First-principles data

At the DFT-r2SCAN level, Sc2VNi9 in P4/mmm shows a Curie temp. of 23 K, a mean-field critical temperature of 32 K, a Weiss temperature of 31 K and an energy span of the magnon dispersion of 150 meV. At the DFT-r2SCAN level, Sc6FeSn2 in P-62m shows a Curie temp. of 447 K, a mean-field critical temperature of 577 K, a Weiss temperature of 577 K and an energy span of the magnon dispersion of 183 meV. At the r2SCAN+U level, Ba8EuB6N12 in Pm-3m shows a Curie temp. of 0.85 K, a mean-field critical temperature of 1.2 K, a Weiss temperature of 1.2 K, an energy span of the magnon dispersion of 0.17 meV, a spin wave stiffness D of 0.92 meV Å² and a magnetic exchange stiffness (Aex) of 0.01 pJ/m. According to DFT-r2SCAN, ScTi2In in Cmcm has a Curie temp. of 299 K, a mean-field critical temperature of 507 K, a Weiss temperature of 438 K, a spin wave stiffness D of 134 meV Å² and a magnetic exchange stiffness (Aex) of 2.5 pJ/m. At the DFT-r2SCAN level, MnHfV2O6 in P1 shows a Curie temp. of 167 K, a mean-field critical temperature of 236 K, a Weiss temperature of -136 K, an energy span of the magnon dispersion of 101 meV, a spin wave stiffness D of 634 meV Å² and a magnetic exchange stiffness (Aex) of 2.3 pJ/m. At the DFT-r2SCAN level, Sc2CoNi3 in R-3m shows a Curie temp. of 206 K, a mean-field critical temperature of 239 K, a Weiss temperature of 239 K, an energy span of the magnon dispersion of 136 meV, a spin wave stiffness D of 665 meV Å² and a magnetic exchange stiffness (Aex) of 4.2 pJ/m. According to r2SCAN+U, BaMn2O(PO4)2 in C2 has a Curie temp. of 4.4 K. At the r2SCAN+U level, MnGa4O8 in C2/m shows a Curie temp. of 19 K and a magnetic exchange stiffness (Aex) of 0.09 pJ/m. According to r2SCAN+U, SrEuPBr in R3m has a Curie temp. of 1.9 K, a mean-field critical temperature of 3.7 K, a Weiss temperature of 3.7 K, an energy span of the magnon dispersion of 0.43 meV, a spin wave stiffness D of 0.45 meV Å² and a magnetic exchange stiffness (Aex) of 0.01 pJ/m. At the DFT-r2SCAN level, RbMg(SO4)2 in P-3 shows a Curie temp. of 62 K, a Weiss temperature of 108 K, an energy span of the magnon dispersion of 676 meV, a spin wave stiffness D of 402 meV Å² and a magnetic exchange stiffness (Aex) of 0.90 pJ/m. According to r2SCAN+U, BaEu2V2O8 in R-3m has a Curie temp. of 11 K, a mean-field critical temperature of 21 K, a Weiss temperature of 21 K, an energy span of the magnon dispersion of 3.1 meV, a spin wave stiffness D of 2.4 meV Å² and a magnetic exchange stiffness (Aex) of 0.07 pJ/m. At the DFT-r2SCAN level, Mg3Mn2Al18 in Fd-3m shows a Curie temp. of 308 K, a mean-field critical temperature of 446 K, a Weiss temperature of 446 K and an energy span of the magnon dispersion of 197 meV.